First-principles data

* disilicon dinitride oxide [Cmc21, No. 36], vanadium replacing Si, charge -1, spin 1, about C1 symmetry, nucleus: Si with 1 O at 1.63 Å and 3 N at 1.68 to 1.74 Å, 3.06 Å from the atom with the most spin: DFT-HSE06 (remark: the isotropic part lacks core polarization) ²⁹Si principal hyperfine coupling constant (smallest in magnitude) -12.9 MHz, middle principal silicon-29 HFC value by magnitude -13.0 MHz, largest-magnitude principal value of the ²⁹Si hyperfine tensor -15.9 MHz
* tin segregated at the Ru(0001)∥O-terminated α-quartz SiO2(0001) coincidence interface, solute coverage 1 atom per 0.82 nm², 13:4 coincidence cell, 13.9° rotation, SiO2 strained -0.9% and -0.9%: DFT-PBEsol (remark: not checked against measurements; an idealized interface, with no sites tried inside the SiO2) lowest segregation energy, referenced to a substitutional site in bulk Ru (negative values favour segregation) -1.52 eV
* aluminium arsenide [F-43m, No. 216], lattice As atom given an initial recoil energy, PKA bonded to 4 Al, 144-atom supercell, T = 0 K, recoil about 3° off [100] and 52° from the direction to a bonded neighbor, impact parameter 1.9 Å with the Al atom 4.3 Å ahead, single trajectory at a PKA energy of 13.1 eV: PBEsol on r2SCAN geometries (remark: not checked against measurements) excess potential energy ΔE_pot over the pristine lattice at the trajectory's highest-energy snapshot 10.03 eV
* O_i near the a-HfO2/a-SiO2 interface, 5.3 Å from interface 1 in a-HfO2, bonded to 2 O for q = +2 and to 3 Hf for q = -2: DFT-HSE06 (remark: one site in one model; a metastable level; the defect moves or rebonds away from this site; not converged with the cell's size; this method missed its lab check; includes rebonding) mass-weighted displacement ΔQ between charge states 0 and -1 13.8 amu^½ Å
* a shorted capacitor of monoclinic (P21/c) Hf0.5Zr0.5O2 (001) between Rh(110) electrodes, 8 cation planes thick, ordered alloy, clamped to the polar phase's lattice, twofold axis a along the polar phase's long axis, fcc Rh strained to fit the film, abrupt single-domain model: r2SCAN+rVV10 (remark: not checked against measurements) zero-field Pz of the mid-film structure (cubic fluorite reference) 0.2 μC cm⁻², dielectric displacement at the film centre 0.3 μC cm⁻², εzz at the film center (relative to bulk at the same in-plane lattice) 0.5 %
* hexagonal lanthanum(III) oxide, point defect Cr_La, spin-polarized, total moment 0 μB at charge state +3 and 1 μB at charge state +2: DFT-r2SCAN (remark: such barriers missed their lab check, and real ones can be far lower) electron capture barrier from Marcus theory (initial charge state +3) 1.60 eV
* Cu(hfac)(cod) adsorbed on Al-terminated θ-CuAl2(001) precovered with 1.6 hfac per nm², 1.83 nm² cell, cod: 1,5-cyclooctadiene, hfac: hexafluoroacetylacetonate: optB88-vdW//rev-vdW-DF2 (remark: the same calculation in rev-vdW-DF2 missed its lab check on clean surfaces; the surface itself rearranges; the layer rearranges into a higher form than its reference, and a lower one may exist; an adsorbed state may be short-lived; it may split as it lands) surface binding energy of the adsorbate, Eb (negative if bound) -3.04 eV
* amorphous 1:3:2 indium-gallium-zinc oxide, O atom (neighbours Ga at 1.89 Å (which has 4 O), Zn at 1.93 Å (3 O), Ga at 1.96 Å (5 O); 2.99 Å from the defect) at an O vacancy (charge 0; the missing O was bonded to 2 Ga and 1 Zn; nearest metals Ga at 1.5 Å, Ga at 1.6 Å, Zn at 1.9 Å, Ga at 3.5 Å and Zn at 3.5 Å): r2SCAN with half a core hole (remark: such values missed their lab check; a learned potential made the glass) ΔE_onset (O K-edge XAS, relative to the same atom without the defect) -1.10 eV, O K-edge absorption centroid shift relative to the same atom without the defect 0.01 eV
* amorphous SiO2 (4.1 OH/nm²), etch step (*O)3SiF + HF(g) + NH3(g) → (*O)2SiF2 + *OH + NH3(g) (HF breaking the Si-O back bond, with NH3 as the proton's relay), initial first coordination shell of one Si: F at 1.59 Å and O at 1.60, 1.63, 1.63 Å, in-plane cell area 1.45 nm²: RPBE//r2SCAN+rVV10 (remark: not checked against measurements; a better way to the gas may need less; one patch of a glass that a learned potential made; one site of one small amorphous model; the reference surface relaxed to a lower form; the surface is metastable, as it has a lower form) desorption energy of the gaseous reaction product 0.41 eV
* elemental ruthenium [P63/mmc, No. 194], nearest-neighbor V_Ru–N_i pair: RPBE + defect scattering theory direction-averaged residual resistivity per atomic percent in the dilute limit 9.75 μΩ cm per at.%
* silicon carbodiimide nitride [Aea2, No. 41], point defect Mn_i: DFT-r2SCAN (remark: a lower state may be missing) local magnetic moment on the Mn atom in charge state +1, within its PAW sphere 4.06 Bohr magnetons, local magnetic moment on the Mn atom in charge state 0, within its PAW sphere 3.52 Bohr magnetons, local magnetic moment on the Mn atom in charge state -1, within its PAW sphere 3.68 Bohr magnetons, local magnetic moment on the Mn atom in charge state -2, within its PAW sphere 3.05 Bohr magnetons
* hydroxylated anatase TiO2(001), with 4.7 terminal OH per nm², Cl atom (bonded to Si, and to Ti of the surface; one of 2 alike) of intact adsorbed SiHCl3, coverage 0.78 per nm²: r2SCAN ΔSCF on r2SCAN+rVV10 geometries (remark: its lab check passed, but had no case like this; the real surface's full reconstruction is left out) Cl 2p3/2 binding energy (referenced to the vacuum level of the adsorbate-free surface, calibrated to one measured line) 204.60 eV
* InGaZnO4 in a low-density amorphous state at 5.53 g/cm³, O atom (neighbours Zn at 1.95 Å (which has 3 O), Zn at 1.95 Å (4 O), In at 2.08 Å (5 O); 3.38 Å from the defect) at an O vacancy (charge 0; the missing O was bonded to 1 In, 1 Ga and 2 Zn; nearest metals In at 1.9 Å, Zn at 2.0 Å, Zn at 2.2 Å, Ga at 2.3 Å and Zn at 3.6 Å), spectral broadening 1 eV, measured ZnO peak used as the energy calibration standard: LAK with a full core hole on r2SCAN geometries (remark: not checked against measurements; a learned potential made the glass) maximum cross-section σ_max of the 1st of 3 O K-edge absorption peaks 0.73 Mb, σ_abs at O K-edge peak 2 of 3 0.85 Mb, O K-edge absorption cross section at the 3rd of 3 peaks 0.37 Mb
* the gas-phase reaction LaCp2(iBu) → LaCp2 + iBu: a collision-limit estimate on CCSD(T)//PBE0-D3(BJ) (remark: not checked against measurements; a large T1 diagnostic) maximum possible log10 k∞ at 200 °C, k∞ in s⁻¹ -9.6, maximum possible log10 k∞ at 300 °C, k∞ in s⁻¹ -4.3, maximum possible log10 k∞ at 400 °C, k∞ in s⁻¹ -0.6
* OH-terminated α-Al2O3(0001) with 15.3 bridging OH nm⁻², band of the bend of OH bonded to two Al and Zn (the 2nd highest in wavenumber of 3 such; one mode per cell) at the reacting site after the step O-SiMe3* + ZnEt2 → O-ZnEt* + SiMe3Et (earlier: SiMe3(NMe2) binds at O-H and loses NMe2 as HNMe2), cell area 1.4 nm²: DFT-PBEsol (remark: not checked against measurements; another conformer than in r2SCAN+rVV10; the product may have lower forms) IR intensity per cell from the dynamic dipole normal to the surface 35 km/mol
* amorphous Ga2O3, O atom (bonded to 3 Ga at 1.84 to 2.13 Å) (the lower in coupling of 2 such), defect-free, quenched sample 7: r2SCAN with semicore states (remark: such values missed their lab check; a learned potential made the glass; the sign means little, as η is near 1) ¹⁷O QCC (C_Q) -5.15 MHz
* TiN(111), with a full layer of NH in the places of the next N, C atom (bonded to 3 H and Al; one of 2 alike) of intact adsorbed AlMe2Cl, coverage 1.08 per nm²: r2SCAN ΔSCF on r2SCAN+rVV10 geometries (remark: not checked against measurements; an idealized termination; a bond of the surface opens; the hole is probably overscreened in this small cell) ΔBE(C 1s) vs. C bonded to 3 H and Al in AlMe2Cl(g) (adsorbate-free surface work function added) -3.89 eV, final-state (screening) part of the C 1s shift (relative to C bonded to 3 H and Al in gaseous AlMe2Cl, after adding the adsorbate-free surface's work function) -1.65 eV
* wurtzite gallium mononitride, nearest-neighbor B_Ga–As_N pair, charge +1, Cs symmetry, local vibrational mode: the 5th highest of 7, mainly a stretch of As-B, in a phonon gap: DFT-r2SCAN (remark: its lab check passed, but had no case like this) ¹¹B→¹⁰B isotope shift of the harmonic frequency for the defect's B atom 7.0 cm-1, Δω_harm (¹⁴N → ¹⁵N at an N site 1.58 Å from the defect B) -6.1 cm-1
* monoclinic zirconium oxide [P21/c, No. 14], nearest-neighbor Ti_Zr–C_O pair, charge +1, spin 1/2, on the O site with 3 Zr at a mean 2.09 Å, about C1 symmetry, nucleus: Zr with 6 O at 2.04 to 2.28 Å and 1 C at 2.69 Å, 2.69 Å from the atom with the most spin: r2SCAN on HSE06 geometries (remark: not checked against measurements; this charge is never the stable one) e²qQ/h (⁹¹Zr) -51.3 MHz
* TiSi2 [Fddd], I trapped at a vacancy of Ti, I next to 4 Ti and 10 Si, one Si atom moved from its own site to a site of Ti: RPBE on rescaled r2SCAN geometries (remark: not checked against measurements; the small cell strains the interstitial, raising its energy) interstitial I–vacancy binding energy without zero-point correction (positive = attractive) 2.47 eV, energy released when the vacancy captures an interstitial I atom (positive if exothermic, with r²SCAN zero-point correction) 2.47 eV
* clean (111) surface of copper, O atom (bonded to 3 Cu of the surface) of the adsorbed product of the step OH* → O* + H* (earlier: OH is adsorbed alone), adsorbed at a surface density of 1.14 × 10¹⁴ per cm²: r2SCAN on r2SCAN+rVV10 geometries (remark: the product may have lower forms) ground-state QTAIM charge of O -0.97 e, O Bader charge (core-hole state, incl. hole charge) -0.72 e, Bader electrons gained by the adsorbate upon core-hole creation (overestimates the charge transfer) 0.76
* 2H-WSe2 [P63/mmc], P on Se's site next to Re on W's site, 2H polytype, at the measured lattice, charge 0, atom: Se with 1 Re at 2.51 Å, 2 W at 2.52 to 2.53 Å and 1 P at 3.22 Å, 2.5 Å from the defect: r2SCAN ΔSCF (remark: such values missed their lab check, which had only other elements) ΔBE(Se 3d) vs. defect-free bulk 0.17 eV, initial-state term of ΔEB(Se 3d) (defective minus perfect crystal) 0.21 eV, ΔEB(Se 3d) due to final-state effects (vs. the pristine host) -0.04 eV
* 2H-aluminium nitride, point defect Na_Al, charge 0, spin 1, about Cs symmetry, nucleus: Na with 4 N at 2.15 to 2.21 Å, part of the defect, 2.21 Å from the atom with the most spin: DFT-HSE06 (remark: the isotropic part lacks core polarization) a_iso(²³Na) -6.70 MHz, anisotropic ²³Na hyperfine constant b (A∥ = a + 2b) -6.37 MHz
* H transfer to the surface (SiH3N(CH3)2* → SiH2N(CH3)2* + H*) on the Si-terminated Mo3Si(110) slab with a preadsorbed I layer of 5.9 atoms nm⁻², surface cell area 1.35 nm²: harmonic transition-state theory on rev-vdW-DF2 (remark: this method missed its lab check on clean surfaces' barriers; the layer rearranges into a higher form than its reference, and a lower one may exist; getting through the layer probably has a higher barrier; may be too fast, as any rise to the separated fragments isn't counted) log₁₀ of the forward rate constant kf (s⁻¹) at 200 °C -0.7, log₁₀ of the forward rate constant kf (s⁻¹) at 300 °C 1.0, log₁₀ of the forward rate constant kf (s⁻¹) at 400 °C 2.1, log10(reaction probability per collision from the gas) at 300 °C, site blocking by the layer ignored -12.2
* reaction SiH2Cl2* → SiHCl2* + H* on Ni-terminated δ-Ni2Si(100) (axes b < a < c) precovered with 5.7 CO per nm², surface cell area 1.05 nm²: harmonic transition-state theory on RPBE//rev-vdW-DF2 (remark: the layer rearranges into a higher form than its reference, and a lower one may exist; an adsorbed state may be short-lived) log₁₀ of the forward rate constant kf (s⁻¹) at 200 °C 12.7, log₁₀ of the forward rate constant kf (s⁻¹) at 300 °C 12.8, log₁₀ of the forward rate constant kf (s⁻¹) at 400 °C 12.9
* fourth transition state in the aqueous cleavage of the Si-N bond of Si(NHSiH3)(NH2)2-NHSiH3 (a cluster model of silicon nitride) by two HF, 3 further explicit waters, etchant at 1 mol/L, its parts already together, associative path; at this point: H transfer: ωB97M-V/SMD//B3LYP-D4 Si-N WBO (bond to leaving group) 0.52, net atomic charge of the silicon centre from intrinsic atomic orbitals 1.80 e, leaving N atom charge (IAO) -1.02 e
* tetragonal (P42/nmc) Hf0.75Zr0.25O2 with Ti on 6.25% of the cation sites, stress-free, one quasi-random Hf23Zr7Ti2O64 cell: HSE06 on r2SCAN+rVV10 geometries (remark: the same calculation in r2SCAN+rVV10 missed its lab check) E − E_Pca2_1 43.9 meV per formula unit
* CuAu-I ordered InGaAs2, nearest-neighbor H_i–V_In pair, ordered model with (001) planes alternately In and Ga (mostly random in practice), defect charge -2, symmetry Cs: HSE06 at r2SCAN's lattice bond length r(H–As) at the defect centre (64-site cell, one-point Brillouin-zone sampling) 1.512 Å
* surface step SiCl3OC(CH3)(CHC(CH3)(O))* → Cl* + SiCl2OC(CH3)(CHC(CH3)(O))* on Sc/Si-terminated ScSi (010) (cell setting c < a < b): optB88-vdW//rev-vdW-DF2 (remark: the same calculation in rev-vdW-DF2 missed its lab check; it probably has a faster way to split) transition-state energy relative to the gas-phase reactant -3.56 eV
* amorphous 2:3:1 indium-gallium-zinc oxide, In atom (bonded to 5 O and 1 H; to 6 O without the defect; 2.23 Å from the defect) at an O vacancy holding one H (charge +1; as H on metal; the missing O was bonded to 2 In, 1 Ga and 1 Zn; nearest metals Ga at 2.1 Å, In at 2.2 Å, Zn at 2.3 Å, In at 2.9 Å and Ga at 3.5 Å): HSE06 on r2SCAN geometries (remark: such values missed their lab check, which had only other elements; a learned potential made the glass; the sign means little, as η is near 1) ¹¹⁵In C_Q -234 MHz
* reaction AlH(CH3)2* + RuCl4* → AlH(CH3)2Cl* + RuCl3* on the Al/Ru-terminated RuAl(110) surface: harmonic transition-state theory on r2SCAN+rVV10//rev-vdW-DF2 (remark: the same calculation in rev-vdW-DF2 missed its lab check on barriers; close to its periodic image, so may depend on the cell's size; the barrier may be too low, as DFT didn't follow the whole path; the slab's lower magnetic state isn't used) log10 of the forward rate constant in site⁻¹ s⁻¹ at 200 °C and unit coverages 3.0, log10 of the forward rate constant in site⁻¹ s⁻¹ at 300 °C and unit coverages 4.7, log10 of the forward rate constant in site⁻¹ s⁻¹ at 400 °C and unit coverages 5.9, log10 kb (s⁻¹ per site, unit coverages) at 300 °C 11.3
* reaction 2 BeCl2(s) = Be2Cl4(g), space group I41/acd framework structure, 16 formula units per primitive unit cell: PBE0-D4//rev-vdW-DF2 (remark: the same calculation in rev-vdW-DF2 missed its lab check on differences between like compounds) static sublimation energy without vibrational contributions 171.0 kJ mol⁻¹, enthalpy change on sublimation at 298 K 167.1 kJ mol⁻¹